Formula; Space group; Case; Method; Remark; Result
ZrTiN2; No. 166; neutral vacancy on the N sublattice, 28 atoms/cell; DFT (PBE); -; "mean outward shift of the defect site's first shell of neighbours 0.087 Å; largest shift of a host atom 0.124 Å"
RuNiAl2(110) surface; No. 123; 8.4 Å thick layer; r2SCAN meta-GGA; -; density of states within about 0.2 eV of the Fermi level 0.488 states/eV per atom
1T-tantalum disulfide; No. 164; freestanding sheet, thickness 1 layer; LDA+SOC; -; density of states within about 0.2 eV of the Fermi level 0.521 states/eV per atom
PtSTe(11-20) surface; No. 156; 5.8 Å thick layer; r2SCAN meta-GGA; doubtful; density of states within about 0.2 eV of the Fermi level 0.310 states/eV per atom
GeSb2Se2Te2; No. 160; -; DFT (PBEsol); doubtful: it includes the strain energy of another functional's geometry; energy of formation -0.2 eV/atom
CoAg2Sn2; No. 187; -; DFT (PBEsol); -; "density of states within about 0.2 eV of the Fermi level 0.414 states/eV per atom; shear modulus (Hill average) 46.86 GPa; Young's modulus (Hill average) 123.3 GPa; elastic constant C11 174.0 GPa; elastic constant C12 86.47 GPa; elastic constant C13 70.75 GPa"
MnFe2Co; No. 44; -; DFT (PBE); -; volume 11 Å³/atom
Zr4As5P3; No. 6; -; MS2; -; density of states within about 0.4 eV of the Fermi level 0.166 states/eV per atom
Cd2SnO4; Pbam; (010) surface, 10.1 Å film; DFT (PBE); -; "mean distance to the nearest neighbour 2.118 Å; distance between the film's outermost nuclei 8.701 Å; shortest distance between two atoms 2.054 Å"
WMo3; R-3m; (0001) surface, 5.4 Å film; MACE-MPA-0 (machine-learned potential); -; surface energy 3.4 J/m2
Pb2Sn2S2TeSe; P4/mmm; -; PET-OMAD-S (machine-learned potential); -; volume 28 Å³/atom
Al8Te3Se3S2; Pm; -; DFT-LDA; -; mean electron mass 0.56 m_e